DFT results

Ni cluster of 6 atoms on β-Si3N4(10-10) carrying 4.5 NH2/nm² and 4.5 NH/nm², lowest form found, unreacted with the surface by rev-vdW-DF2 (remark: the same calculation in r2SCAN+rVV10 missed its lab check; an atom lies within the surface) => E_f/atom, referenced to the bulk metal 1.74 eV, fragmentation energy into adsorbed clusters of 3 and 3 atoms 1.88 eV
a 5-atom Zn cluster on α-cristobalite SiO2(101) with 2.4 OSiMe3 and 2.4 OH per nm², lowest form found, unreacted with the surface by rev-vdW-DF2 (remark: the same calculation in r2SCAN+rVV10 missed its lab check; an atom lies within the surface) => E_f/atom, referenced to the bulk metal 0.84 eV, per-atom atomization energy of the supported cluster, to free atoms and the bare surface 0.26 eV, fragmentation energy into adsorbed clusters of 3 and 2 atoms 0.47 eV